Calculated properties

- clean RuAl(110), surface Ru atom (bonded to 6 Al and 4 Ru, and to Si and Cl of the adsorbate; 0.2 Å above the adsorbate-free surface's top heavy atom) beside reacted SiHCl3 (split into Cl2Si (on Ru), H (on Ru) and Cl (on Al and Ru)), 1.00 nm⁻² coverage: RPBE ΔSCF on r²SCAN+rVV10 geometries (remark: its lab check passed, but had no case like this; other products may be lower) Ru 3d5/2 BE shift from the substrate signal 0.29 eV